First-principles data

Q: What does PET-OMAD-S (machine-learned potential) give for Ge5SiC2 in P3m1?
A: The ΔHf is 0.47 eV atom⁻¹.